Calculated properties

Calculations on p-type transport in trigonal K₃V₅O₁₄ (potassium vanadium oxide) (P31m, No. 157) with r²SCAN+SOC yield a Seebeck coefficient (1e+18 cm⁻³ doping, 900 K) of 840 μV K⁻¹, a Seebeck coefficient (1e+19 cm⁻³ doping, 900 K) of 642 μV K⁻¹, a Seebeck coefficient (1e+20 cm⁻³ doping, 900 K) of 443 μV K⁻¹ and a Seebeck coefficient (1e+21 cm⁻³ doping, 900 K) of 243 μV K⁻¹.
With HSE06+SOC, we obtain for electrons in the conduction band of orthorhombic CdAg₂GeS₄ (Pna2₁, No. 33) a Seebeck coefficient (1e+18 cm⁻³ doping, 900 K) of -429 μV K⁻¹, a Seebeck coefficient (1e+19 cm⁻³ doping, 900 K) of -238 μV K⁻¹ and a Seebeck coefficient (1e+20 cm⁻³ doping, 900 K) of -88 μV K⁻¹.
Calculations on p-type transport in cubic Ca₆Ge₂O (Fm-3m, No. 225) with r²SCAN+SOC (remark: The undoped crystal's own electrons and holes change the coefficient by 10 μV/K or more up to 10¹⁹ per cm³ at 600 K and up to 10²⁰ at 900 K, and the second set's often at heavier doping and lower temperature too. Those values, of which some even have their sign reversed, hang on the gap, and on giving electrons and holes the same relaxation time. r2SCAN usually makes a gap too narrow. HSE06 gives these bands a gap of 0.79 eV) yield a Seebeck coefficient (1e+18 cm⁻³ doping, 900 K) of -259 μV K⁻¹, a Seebeck coefficient (1e+19 cm⁻³ doping, 900 K) of -189 μV K⁻¹, a Seebeck coefficient (1e+20 cm⁻³ doping, 900 K) of 334 μV K⁻¹ and a Seebeck coefficient (1e+21 cm⁻³ doping, 900 K) of 220 μV K⁻¹.
Calculations on p-type transport in rhombohedral K₂SrCr₂O₈ (potassium strontium chromium oxide) (R-3m, No. 166) with HSE06+SOC yield a Seebeck coefficient (1e+18 cm⁻³ doping, 900 K) of 812 μV K⁻¹, a Seebeck coefficient (1e+19 cm⁻³ doping, 900 K) of 614 μV K⁻¹, a Seebeck coefficient (1e+20 cm⁻³ doping, 900 K) of 416 μV K⁻¹ and a Seebeck coefficient (1e+21 cm⁻³ doping, 900 K) of 224 μV K⁻¹.
With r²SCAN+SOC, we obtain for electrons in the conduction band of monoclinic C₂H₂N₈O₃Pb (C2/c, No. 15) a Seebeck coefficient (1e+18 cm⁻³ doping, 900 K) of -758 μV K⁻¹, a Seebeck coefficient (1e+19 cm⁻³ doping, 900 K) of -559 μV K⁻¹, a Seebeck coefficient (1e+20 cm⁻³ doping, 900 K) of -361 μV K⁻¹ and a Seebeck coefficient (1e+21 cm⁻³ doping, 900 K) of -164 μV K⁻¹.
With HSE06+SOC, we obtain for holes in CuAlTeSe (I212121) a Seebeck coefficient (1e+18 cm⁻³ doping, 900 K) of 686 μV K⁻¹, a Seebeck coefficient (1e+19 cm⁻³ doping, 900 K) of 489 μV K⁻¹, a Seebeck coefficient (1e+20 cm⁻³ doping, 900 K) of 300 μV K⁻¹ and a Seebeck coefficient (1e+21 cm⁻³ doping, 900 K) of 148 μV K⁻¹.
Calculations on electrons in Ag2HgSiSe2S2 (Fmm2) with r²SCAN+SOC (remark: The undoped crystal's own electrons and holes change the coefficient by 10 μV/K or more up to 10¹⁸ per cm³ at 600 K and up to 10¹⁹ at 900 K, and the second set's often at heavier doping and lower temperature too. Those values hang on the gap, and on giving electrons and holes the same relaxation time. r2SCAN usually makes a gap too narrow. HSE06 gives these bands a gap of 1.08 eV) yield a Seebeck coefficient (1e+18 cm⁻³ doping, 900 K) of -213 μV K⁻¹, a Seebeck coefficient (1e+19 cm⁻³ doping, 900 K) of -212 μV K⁻¹ and a Seebeck coefficient (1e+20 cm⁻³ doping, 900 K) of -112 μV K⁻¹.
With r²SCAN+SOC, we obtain for p-type transport in orthorhombic black P (remark: The undoped crystal's own electrons and holes change the coefficient by 10 μV/K or more up to 10¹⁹ per cm³ at 300 K, up to 10¹⁹ at 600 K and up to 10²⁰ at 900 K, and the second set's often at heavier doping and lower temperature too. Those values, of which some even have their sign reversed, hang on the gap, and on giving electrons and holes the same relaxation time. r2SCAN can close a real gap. HSE06 gives these bands a gap of 0.41 eV) a Seebeck coefficient (1e+18 cm⁻³ doping, 900 K) of -31 μV K⁻¹, a Seebeck coefficient (1e+19 cm⁻³ doping, 900 K) of 4 μV K⁻¹ and a Seebeck coefficient (1e+20 cm⁻³ doping, 900 K) of 103 μV K⁻¹.
Calculations on electrons in the conduction band of orthorhombic Zr₃O₃N₂ (Cmcm, No. 63) with r²SCAN+SOC yield a Seebeck coefficient (1e+18 cm⁻³ doping, 900 K) of -718 μV K⁻¹, a Seebeck coefficient (1e+19 cm⁻³ doping, 900 K) of -520 μV K⁻¹, a Seebeck coefficient (1e+20 cm⁻³ doping, 900 K) of -324 μV K⁻¹ and a Seebeck coefficient (1e+21 cm⁻³ doping, 900 K) of -141 μV K⁻¹.
Calculations on electrons in the conduction band of orthorhombic Cu₂SiSe₃ (Cmc2₁, No. 36) with r²SCAN+SOC (remark: The undoped crystal's own electrons and holes change the coefficient by 10 μV/K or more up to 10¹⁸ per cm³ at 900 K, and the second set's often at heavier doping and lower temperature too. Those values hang on the gap, and on giving electrons and holes the same relaxation time. r2SCAN usually makes a gap too narrow. HSE06 gives these bands a gap of 1.68 eV) yield a Seebeck coefficient (1e+18 cm⁻³ doping, 900 K) of -539 μV K⁻¹, a Seebeck coefficient (1e+19 cm⁻³ doping, 900 K) of -425 μV K⁻¹, a Seebeck coefficient (1e+20 cm⁻³ doping, 900 K) of -252 μV K⁻¹ and a Seebeck coefficient (1e+21 cm⁻³ doping, 900 K) of -105 μV K⁻¹.
Calculations on electrons in the conduction band of orthorhombic Sr₂BiVO₆ (strontium bismuth vanadium oxide) (Cmc2₁, No. 36) with HSE06+SOC yield a Seebeck coefficient (1e+18 cm⁻³ doping, 900 K) of -686 μV K⁻¹, a Seebeck coefficient (1e+19 cm⁻³ doping, 900 K) of -487 μV K⁻¹, a Seebeck coefficient (1e+20 cm⁻³ doping, 900 K) of -288 μV K⁻¹ and a Seebeck coefficient (1e+21 cm⁻³ doping, 900 K) of -85 μV K⁻¹.
Calculations on electrons in the conduction band of orthorhombic Ca₃MgO₄ (calcium magnesium oxide) (Pmmm, No. 47) with HSE06+SOC yield a Seebeck coefficient (1e+18 cm⁻³ doping, 900 K) of -658 μV K⁻¹, a Seebeck coefficient (1e+19 cm⁻³ doping, 900 K) of -461 μV K⁻¹, a Seebeck coefficient (1e+20 cm⁻³ doping, 900 K) of -272 μV K⁻¹ and a Seebeck coefficient (1e+21 cm⁻³ doping, 900 K) of -121 μV K⁻¹.
Calculations on p-type transport in trigonal BaCa₂As₂ (barium calcium arsenide) (P-3m1, No. 164) with HSE06+SOC yield a Seebeck coefficient (1e+18 cm⁻³ doping, 900 K) of 804 μV K⁻¹, a Seebeck coefficient (1e+19 cm⁻³ doping, 900 K) of 606 μV K⁻¹, a Seebeck coefficient (1e+20 cm⁻³ doping, 900 K) of 409 μV K⁻¹ and a Seebeck coefficient (1e+21 cm⁻³ doping, 900 K) of 222 μV K⁻¹.
With r²SCAN+SOC, we obtain for p-type transport in monoclinic PtP₂S₆ (C2, No. 5) (remark: The undoped crystal's own electrons and holes change the coefficient by 10 μV/K or more up to 10¹⁸ per cm³ at 900 K, and the second set's often at heavier doping and lower temperature too. Those values hang on the gap, and on giving electrons and holes the same relaxation time. r2SCAN usually makes a gap too narrow. HSE06 gives these bands a gap of 1.85 eV) a Seebeck coefficient (1e+18 cm⁻³ doping, 900 K) of 587 μV K⁻¹, a Seebeck coefficient (1e+19 cm⁻³ doping, 900 K) of 582 μV K⁻¹, a Seebeck coefficient (1e+20 cm⁻³ doping, 900 K) of 388 μV K⁻¹ and a Seebeck coefficient (1e+21 cm⁻³ doping, 900 K) of 205 μV K⁻¹.
Calculations on p-type transport in rhombohedral SrBa₂TeO₆ (R-3, No. 148) with HSE06+SOC yield a Seebeck coefficient (1e+18 cm⁻³ doping, 900 K) of 881 μV K⁻¹, a Seebeck coefficient (1e+19 cm⁻³ doping, 900 K) of 683 μV K⁻¹, a Seebeck coefficient (1e+20 cm⁻³ doping, 900 K) of 484 μV K⁻¹ and a Seebeck coefficient (1e+21 cm⁻³ doping, 900 K) of 287 μV K⁻¹.
Calculations on p-type transport in monoclinic NaYPO₄F (C2/m, No. 12) with HSE06+SOC (remark: The holes are so heavy that they may hop rather than move in bands, which the calculation assumes) yield a Seebeck coefficient (1e+18 cm⁻³ doping, 900 K) of 900 μV K⁻¹, a Seebeck coefficient (1e+19 cm⁻³ doping, 900 K) of 702 μV K⁻¹, a Seebeck coefficient (1e+20 cm⁻³ doping, 900 K) of 504 μV K⁻¹ and a Seebeck coefficient (1e+21 cm⁻³ doping, 900 K) of 305 μV K⁻¹.